Q: What does r²SCAN+D3(BJ) give for F4MgRbTl in I4mm?
A: The calculated energy gap is 4.62 eV.

Q: What does rVV10 give for CSe2Ta2 in R-3m?
A: The incompressibility is 67 GPa.

Task: estimate the DFT (PBEsol) result for Ba2OPo in P4/nmm.
Answer: calculated lowest direct bandgap 1.560 eV

Task: estimate the SevenNet-l3i5+D3(BJ) (machine-learned potential) result for In2Si2TeS5 in Cm.
Answer: G_H 16.47 GPa, Hill-averaged Young's modulus 42.18 GPa, largest normal-mode wavenumber at the simulation cell's Brillouin-zone center 563.5 cm-1, alloy formation enthalpy from the P-31m parent compounds InSiTe3 and InSiS3 6.591 meV/atom and Poisson's ratio (Voigt–Reuss–Hill average) 0.281

Q: What does SCAN0 give for As2CuSe2Tl3 in P-4m2 (with the lattice vectors of CuIn3As2Se2) (remark: doubtful: the k-mesh, or the interpolation on it, may be too coarse)?
A: The calculated lowest direct bandgap is 0.437 eV.

Task: estimate the r2SCAN meta-GGA result for body-centered cubic vanadium.
Answer: cell length a 2.986 Å, density 6.353 g cm⁻³, average nearest-neighbour interatomic distance 2.586 Å and average distance from V to its 8 nearest neighbors 2.586 Å
When it is measured, a = 3.028 Å (polycrystal, wire, before zinc uptake, X-ray diffraction) and the density is 6 g/cm³ (bc cubic, 293 K).

Task: estimate the r2SCAN meta-GGA result for Co2CuTi2 in Immm (with the lattice vectors of Ti2Co2Al).
Answer: lowest zone-center optical phonon frequency (negative if imaginary) 97.93 cm-1

Q: What does BEEF-vdW give for AuBa2BrO2 in R-3m?
A: The CBM effective mass is 0.75 m0.

Q: What does HSE12s give for Sc2Ru3Ga in Cmmm?
A: The mean atomic volume is 15.1 A^3/atom.

Q: What does DFT-LDA give for Li2Na2O4Sn in C2/m (uniaxial [100] strain of +3%, laterally clamped)?
A: The E_strain is 4.027 meV/atom and the uniaxial stress σ (positive in tension) is 3.635 GPa.

Task: estimate the HSE06 hybrid DFT result for CdS4Sn3 in P4/mmm (with the lattice vectors of CdSn3Se4).
Answer: calculated energy gap 0.16 eV

Q: What does r²SCAN+rVV10 give for F6MoRb in R-3?
A: The mean atomic volume is 15.1 A^3/atom.

Task: estimate the optPBE-vdW result for MoNiRuW in Pmmm.
Answer: mean atomic volume 14.2 A^3/atom

Q: What does r2SCAN meta-GGA give for AuIn2Nb in P4/mmm?
A: The near-Fermi-level density of states (DOS, window half-width ≈ 0.2 eV) is 0.299 states/eV per atom, the mean Fermi velocity ⟨v_F⟩ is 5.377 10⁵ m/s, the direction-averaged Drude plasma frequency is 4.178 eV, the free-carrier plasma energy in the ab plane is 4.170 eV, the intraband plasma frequency ω_p (E ∥ c) is 4.194 eV and the product of resistivity and electron mean free path, averaged over directions is 22.39 10⁻¹⁶ Ω m².

Task: estimate the rSCAN result for Co2Cu3Pt in P-6m2 (remark: doubtful: it includes the strain energy of another functional's geometry).
Answer: enthalpy of formation 0.08 eV atom⁻¹

Task: estimate the BEEF-vdW result for In2Rh in Fm-3m.
Answer: elastic stiffness coefficient c44 25.93 GPa, direction-averaged Drude plasma frequency 6.766 eV, product of resistivity and electron mean free path, averaged over directions 9.403 10⁻¹⁶ Ω m², Poisson's ratio (Voigt–Reuss–Hill average) 0.358, polycrystalline longitudinal sound velocity 3.774 km/s and polycrystalline shear wave velocity 1.774 km/s